Calculated properties

According to DFT-PBEsol, TaAgCu4 (space group F-43m) has a bulk modulus of 186 GPa.

At the DFT-PBEsol level, W3Al4 (space group I4/mmm) (on the lattice of W3Si4) shows a calculated band gap of 0.00 eV.

At the DFT-r2SCAN level, Sc$_2$B$_2$AlN$_5$ (space group R3m) (remark: without LO-TO splitting) shows a highest zone-center phonon of 846 cm-1.

At the DFT-PBEsol level, Cs$_4$H$_3$F (space group I4/mmm) shows an elastic constant C13 of 3.82 GPa, an elastic constant C33 of 30.10 GPa, an elastic constant C44 of 6.07 GPa, a Poisson's ratio (Hill average) of 0.230, a longitudinal speed of sound in a polycrystal of 2.449 km/s and a transverse speed of sound in a polycrystal of 1.451 km/s.